First-principles data

body-centered cubic tungsten / r2SCAN / D(EF): 0.38 per eV per atom